According to RPBE, the (32-53) twin boundary in hcp Ru (remark: the same calculation in r2SCAN missed its lab check) has a grain boundary energy of 1.938 J/m². According to LAK, B2 MgTl (r²SCAN geometry) has a product ρλ of resistivity and mean free path (constant mean free path) of 8.93 ×10⁻¹⁶ Ω m². According to ωB97M-V/SMD//B3LYP-D4 with no outer waters, the aqueous equilibrium [MoO3(OH)]⁻ + HF ⇌ [MoO3F(H2O)]⁻ (remark: not checked against measurements, and ωB97M-V/SMD's mean absolute error on binding constants is 8.1 log units) has a log10 of the equilibrium constant at 25 °C of 3.0 and a standard Gibbs energy of reaction at 25 °C of -17.2 kJ/mol. According to HSE06 on r2SCAN geometries, an In atom (bonded to 5 O; 3.01 Å from the defect) at interstitial H (charge -1; as a hydroxyl; nearest metals Ga at 2.4 Å, In at 2.4 Å, In at 2.7 Å, Ga at 2.9 Å and In at 2.9 Å) in amorphous In-Ga-Zn-O (In:Ga:Zn = 5:1:3) (remark: such values missed their lab check, which had only other elements; a learned potential made the glass; the structure isn't a minimum in HSE06; metals trap two of the electrons, and in HSE06 such forms are almost never as stable as charge +1; includes a lasting rearrangement of the glass) has a quadrupole coupling C_Q of ¹¹⁵In of 162 MHz. According to RPBE//rev-vdW-DF2, AlH3F on Rh(111) (remark: the same calculation in rev-vdW-DF2 missed its lab check) has a formation energy (against Al(s), HF(g) and H2(g)) of -3.69 eV. According to DFT (PBEsol), randomly distributed C vacancies in titanium carbide (TiC) (space group Fm-3m) (concentration 24% on the carbon sublattice, 12.0 per 100 sites overall) has a shortest distance from C to the nearest C of 2.98 Å, a shortest distance from C to the nearest Ti of 2.02 Å and a shortest distance from Ti to the nearest Ti of 2.86 Å. According to rev-vdW-DF2 with spin-orbit coupling, monolayer HfSe2 on a polar monolayer of α-In2Se3-type Ga2Se3 (1×1 on 1×1 cells, the polar layer strained to fit, the polar layer's dipole away from HfSe2, which lies on its sixfold side) (remark: not checked against measurements) has a calculated band gap of 0.26 eV. According to r2SCAN+rVV10, the reaction Si-H + CH3OH → Si-OCH3 + H2 of one molecule with one Si-H bond in hydrogenated silicon nitride glass (SiN:H, H atomic fraction 20%) represented by Si44N62H26 (at one 1.47 Å bond picked as typical, with the attacked Si bonded to H at 1.47, N at 1.70, N at 1.73 and N at 1.78 Å, and the leaving H to 1 Si, with the molecule beside it, before it reacts) (remark: the glass is a bond-switching model) has a distance from the attacked Si to the leaving H of 1.47 Å, a distance from the attacked Si to the molecule's O of 3.83 Å, a distance from the molecule's O to the transferred H of 0.98 Å and a distance from the leaving H to the transferred H of 2.89 Å. At the PBEsol on HSE06 geometries level, a C interstitial defect in zincblende Si0.5Ge0.5 (an ordered alloy, charge +1, spin 1/2, about C2v symmetry, nucleus: Si with 4 Ge at 2.38 to 2.40 Å, 6.94 Å from the atom with the most spin, mean of 4 alike) (remark: sensitive to the k-mesh; the isotropic part lacks core polarization) shows an isotropic ²⁹Si hyperfine coupling a of -2.53 MHz and an axial ²⁹Si hyperfine coupling b (A∥ = a + 2b) of 0.06 MHz. According to r2SCAN+rVV10, P21/c-phase HfO2 doped with molybdenum (12.5% of cation sites), charge-balanced by cation vacancies (6.25% of cation sites) (no applied stress, one SQS realization with cell contents Hf26Mo4O64) has a mean Bader charge of Mo of 2.82 e, a mean Bader charge of Hf of 2.72 e and a mean Bader charge of O of -1.28 e. At the DFT (r2SCAN) level, a Ga atom (bonded to 4 O; 3.27 Å from the defect) at an O vacancy holding one H (charge -1; as H on metal; the missing O was bonded to 1 Ga and 3 Zn; nearest metals Zn at 2.0 Å, Ga at 2.2 Å, Zn at 2.5 Å, Zn at 2.5 Å and Zn at 2.7 Å) in a-InGaZnO4 at a low density of 5.53 g/cm³ (remark: such values missed their lab check; a learned potential made the glass; it may ionize in a larger cell; metals trap two of the electrons, and in HSE06 such forms are almost never as stable as charge +1) shows a quadrupole coupling C_Q of ⁷¹Ga of 6.8 MHz and a field-gradient asymmetry η of 0.86. At the ωB97M-V//ωB97X-D3(BJ) level, the gas-phase dissociation nBuSH → CH3CH2CH2CH2S + H (parent molecule: 1-butanethiol) (remark: not checked against measurements) shows a bond dissociation energy at 0 K of 3.67 eV. At the transition-state theory on rev-vdW-DF2//r2SCAN+rVV10 level, the reaction H* + H* → H2(g) (recombinative desorption) at the two atoms of one dimer (Si-H and Si-H) on H-terminated Si(001)-(2×1) with a subsurface As neighbour (one atom, just below the reaction site) (2.36 nm² simulation cell) (remark: r2SCAN+rVV10 missed its lab check on barriers) shows a log10 of the rate constant of crossing the barrier in s⁻¹ (400 °C) of -1.2, a log10 of the rate constant of crossing the barrier in s⁻¹ (600 °C) of 2.3, a log10 of the rate constant of crossing the barrier in s⁻¹ (800 °C) of 4.5 and a log10 of the rate constant of crossing the barrier in s⁻¹ (1000 °C) of 6.0. According to rev-vdW-DF2, MoO2* on C-precovered Mo(110), 7.1 C nm⁻² (periodic surface cell of 1.12 square nanometres) (remark: this method missed its lab check on clean surfaces; the surface itself rearranges; the layer rearranges into a higher form than its reference, and a lower one may exist; the layer has a lower arrangement that the search missed; the search may have missed a lower arrangement of the layer; may include a further rebuilding of the surface) has an adsorption energy (negative if bound) of -7.39 eV. According to DFT (r2SCAN), Mg2Ni3P (space group R-3m) (remark: not checked against measurements) has a ballistic conductance per area (across the (0001) plane) of 1.01 ×10¹⁵ S/m², a ballistic conductance per area (across the (10-10) plane) of 0.542 ×10¹⁵ S/m², a ballistic conductance per area (across the (11-20) plane) of 0.531 ×10¹⁵ S/m², a ballistic conductance per area (across the (10-11) plane) of 0.588 ×10¹⁵ S/m² and a ballistic conductance per area (mean over all planes) of 0.718 ×10¹⁵ S/m². According to HSE06 on r2SCAN geometries, an O atom (bonded to 1 Ga and 3 Zn; 2.86 Å from the defect) at an O vacancy (charge 0; the missing O was bonded to 1 Ga and 2 Zn; nearest metals Ga at 1.5 Å, Zn at 1.6 Å, Zn at 2.0 Å, Ga at 3.1 Å and Zn at 3.6 Å) in Ga-Zn-O in the amorphous phase (Ga:Zn at. ratio 1:2) (remark: such values missed their lab check; a learned potential made the glass) has a quadrupole coupling C_Q of ¹⁷O of -2.32 MHz. According to hybrid DFT (HSE06), a near-interface H interstitial at Al2O3 on Al0.25Ga0.75N(0001) (3.8 Å into amorphous Al2O3 from interface 1, Ga face (0001) of Al0.25Ga0.75N against Al2O3, bonded to 1 O at charge +1 and to 2 Al at charge -1) (remark: one site in one model; its depth differs with its charge; this method missed its lab check) has a transition level above valence band of Al0.25Ga0.75N (+1/-1) of 3.02 eV, a transition level below conduction band of Al0.25Ga0.75N (+1/-1) of 0.69 eV, a transition level above valence band of amorphous Al2O3 (+1/-1) of 3.55 eV and a transition level below conduction band of amorphous Al2O3 (+1/-1) of 1.89 eV. According to RPBE//r2SCAN+rVV10, an inhibitor layer of butylphosphonic acid (bound by BuPO3H2 → PC4H10O3* + ½ H2) on bare Co(0001) (1.47 nm² cell) (remark: r2SCAN+rVV10 missed its lab check on layers' densities and losses) has a reaction energy per added molecule (from 0 to 0.7 per nm²) of 0.14 eV, a reaction energy per added molecule (from 0.7 to 1.4 per nm²) of -0.43 eV, a reaction energy per added molecule (from 1.4 to 2 per nm²) of -0.43 eV, a reaction energy per added molecule (from 2 to 2.7 per nm²) of 0.10 eV, a reaction energy per added molecule (from 2.7 to 3.4 per nm²) of 1.05 eV and a reaction energy per added molecule (from 3.4 to 4.1 per nm²) of -0.26 eV. According to r2SCAN-D4//ωB97X-D3(BJ), the gas-phase dissociative electron attachment e⁻ + IrMeF → IrMe⁻ + F (remark: not checked against measurements; a ground state's spin is unsure) has a thermochemical threshold energy at 0 K of 3.12 eV. According to scalar-relativistic r2SCAN, an isolated pair of neutral As and Nb atoms (lowest electronic state found, head-on collision, by centre-of-mass energy) (remark: not checked against measurements) has a distance of closest approach (at 1 eV) of 1.804 Å, a distance of closest approach (at 3 eV) of 1.737 Å, a distance of closest approach (at 10 eV) of 1.593 Å, a distance of closest approach (at 30 eV) of 1.379 Å, a distance of closest approach (at 100 eV) of 1.109 Å and a distance of closest approach (at 300 eV) of 0.855 Å. At the hybrid DFT (HSE06) level, Ag on the Si site in 4H-SiC (at a hexagonal (h) Si lattice site, total spin moment 3 μB in the 0 charge state and 2 μB in the -1 charge state) (remark: the spin is unsure) shows a transition level above valence band (0/-1) of 1.47 eV and a transition level below conduction band (0/-1) of 1.67 eV. At the r2SCAN+rVV10 level, a free-standing (001) film of 3 cation layers cut from monoclinic (P21/c) HfO2 (bare) (remark: not checked against measurements; it may have no barrier to the lower form; only metastable) shows a polar displacement of the cations relative to the anions in the film's middle (in-plane magnitude) of 0.047 Å and a polar displacement of the cations relative to the anions in the film's middle (out-of-plane magnitude) of 0.005 Å. At the DFT (PBEsol) level, In-doped tetragonal (P42/nmc) HfO2 with In on 6.25% of cation sites and compensating vacancies on 1.56% of O sites (epitaxially strained to the (001) plane of the polar phase at -2% biaxial strain, in its own lowest-energy orientation, single Hf30In2O63 SQS) (remark: the same calculation in r2SCAN+rVV10 missed its lab check; the tetragonal cell is distorted, and is tetragonal only on average) shows a mean static permittivity (at fixed strain) of 27.8, a static permittivity normal to the film (at fixed strain, with its fourfold axis in the film's plane) of 31.9, a lowest principal static permittivity (at fixed strain) of 20.8, a middle principal static permittivity (at fixed strain) of 30.4 and a highest principal static permittivity (at fixed strain) of 32.2. At the r2SCAN+rVV10 level, wurtzite GaN with Zn on 12.5% of the cation sites and Ti on 12.5% of the cation sites (stress-free, one quasi-random Ga36Zn6Ti6N48 cell, single domain) (remark: not checked against measurements) shows an elastic constant C11 of 325 GPa, an elastic constant C12 of 140 GPa, an elastic constant C13 of 111 GPa, an elastic constant C33 of 332 GPa and an elastic constant C44 of 83 GPa.